When wurtzite-type Al0.75Sc0.25N with zinc substituted on 8.33% and silicon on 8.33% of the cation sites (fully relaxed, single Al28Sc12Si4Zn4N48 SQS) is calculated with GGA-PBEsol (remark: the same calculation in r2SCAN+rVV10 missed its lab check), the piezoelectric coupling coefficient kt^2 is 15.3 %.
When AuAl2 (Fm-3m) (fluorite-type structure, in tension along [110], other stresses relaxed) is calculated with r²SCAN, the bond distance r_Au–Al (bond with the largest elongation, ε_tensile = 12.5%) is 2.760 Å, the bond distance r_Au–Al (bond with the largest elongation, ε_tensile = 15%) is 2.799 Å, the bond distance r_Au–Al (bond with the largest elongation, ε_tensile = 17.5%) is 2.839 Å, the bond distance r_Au–Al (bond with the largest elongation, ε_tensile = 20%) is 2.879 Å, the bond distance r_Au–Al (bond with the largest elongation, ε_tensile = 22.5%) is 2.923 Å and the bond distance r_Au–Al (bond with the largest elongation, ε_tensile = 25%) is 2.966 Å.
We ran r2SCAN+rVV10 on the reaction Si-F + HCl → Si-Cl + HF of one molecule with one Si-F bond in fluorinated silicate glass (SiOF) containing 7 at.% F (Si36F8O68 cell) (for one representative 1.58 Å bond, attacked Si with Si–F 1.58 Å and Si–O 1.60, 1.60 and 1.62 Å, leaving F bonded to 1 Si) (remark: this method missed its lab check on reaction energies; the glass is a bond-switching model) and found that its G(products) − G(reactants) at 25 °C with the by-product in the gas phase and each gas at 1 bar is 0.72 eV, its G(products) − G(reactants) at 400 °C with the by-product in the gas phase and each gas at 1 bar is 0.72 eV and its G(products) − G(reactants) at 900 °C with the by-product in the gas phase and each gas at 1 bar is 0.72 eV.
When an O atom (bonded to 3 In and 1 Zn at 1.99 to 2.28 Å) in amorphous InGaZnO_x (In/Ga/Zn molar ratio 2/1/1) (no defects, quench #6) is calculated with LAK on r2SCAN geometries (remark: such values missed their lab check; a learned potential made the glass), the ¹⁷O NMR quadrupolar coupling parameter C_Q is -2.13 MHz.